Within PET-OMat-S (machine-learned potential), KGaS₂ in C2 is found to have a volume of 32.0 Å^3/atom.
SiGeSe₂S₂ in P2₁ (2 + 2 superlattice) was studied in PET-MAD-S 1.6+D3(BJ) (machine-learned potential), where its volume equals 25.3 Å^3/atom.